r2SCAN with the gap of HSE06, with independent particles predicts that LiScTi₂O₆ (space group Pmc2₁) has a maximum principal long-wavelength index of refraction of 2.24 and an E0 (Wemple-DiDomenico model) of 7.9 eV.
DFT-PBEsol predicts that a (111) slab of MoTc₂Si (space group P4/mmm) has a work function Φ of 4.75 eV.
r2SCAN+U gives a (21-1) slab of CaMnAlF₇ (space group P2/m) a surface energy per unit area of 0.56 J/m^2.
DFT-r2SCAN gives Ba₂SnTaO₆ (space group Fm-3m) a ΔHf of -2.78 eV per atom.